Computed values

CsZn2I5 (C2) / SCAN (remark: doubtful) / hole conductivity effective mass (directional harmonic mean): 1.239 m_e
Ba2BiTaO6 (R-3) / r²SCAN (remark: doubtful) / hole conductivity effective mass (directional harmonic mean): 0.411 m_e
Ba3CdO4 (Cmmm) / GGA-PBEsol (remark: doubtful) / hole conductivity effective mass (directional harmonic mean): 0.851 m_e
In4Bi4Se8TeS3 (Pm) / r2SCAN+D3(BJ) / hole conductivity effective mass (directional harmonic mean): 0.385 m_e